| Compound | Space group | Functional | Result |
|---|---|---|---|
| BaScAs | P4/nmm, #129 | r2SCAN+rVV10 | ρ × λ (worst axis) 45.9 ×10⁻¹⁶ Ω m²; degree of spin polarization of the current 14 % |
| Sc3PdPt2 | P-3m1, #164 | r²SCAN | ρ × λ (worst axis) 9.69 ×10⁻¹⁶ Ω m² |
| SrRhSn3 | I4mm, #107 | r²SCAN | ρ × λ (worst axis) 25.8 ×10⁻¹⁶ Ω m² |
| Ba7Ge3N2 | Cmmm, #65 | r²SCAN | ρ × λ (worst axis) 337 ×10⁻¹⁶ Ω m² |
| Li5CmO5 | C2/m | r²SCAN | ρ × λ (worst axis) 308 ×10⁻¹⁶ Ω m²; degree of spin polarization of the current 100 % |
| La6Sb5S | C2/m | r2SCAN+rVV10 | ρ × λ (worst axis) 48.4 ×10⁻¹⁶ Ω m² |
| Ba2AlSnSe5 | Cmc21 | r2SCAN+rVV10 | ρ × λ (worst axis) 69.9 ×10⁻¹⁶ Ω m² |
| Nb5Ni | Cmmm | r²SCAN | ρ × λ (worst axis) 15.8 ×10⁻¹⁶ Ω m² |
| Ca3RhAs2 | Pnma, #62 | r²SCAN | ρ × λ (worst axis) 388 ×10⁻¹⁶ Ω m² |
| Cu7Al3 | C2/m, #12 | r²SCAN | ρ × λ (worst axis) 9.52 ×10⁻¹⁶ Ω m² |
| Hg3Tl4S2 | C2/m, #12 | r2SCAN+rVV10 | ρ × λ (worst axis) 119 ×10⁻¹⁶ Ω m² |
| Cu3RuO6 | R-3 | r2SCAN+U | ρ × λ (worst axis) 182 ×10⁻¹⁶ Ω m²; degree of spin polarization of the current -100 % |